When an O atom (bonded to 2 In, 1 Ga and 1 Zn at 1.93 to 2.28 Å) in low-density amorphous InGaZnO4 (5.24 g/cm³) (no defects, quench #4) is calculated with LAK on r2SCAN geometries (remark: such values missed their lab check; a learned potential made the glass), the nuclear quadrupole coupling constant C_Q of ¹⁷O is -1.48 MHz.